Computed values

- a-HfO2 with F coverage of 6.7 nm⁻², F atom (bonded to N; one of 3 alike) of intact adsorbed NF3, coverage 0.84 per nm²: r2SCAN+rVV10 (remark: one small patch, and a learned potential made the glass; the surface is metastable, as it has a lower form; at best metastable, as a reacted form is lower) r(F-N) 1.37 Å, height h above the top non-H atom of the adsorbate-free slab -0.2 Å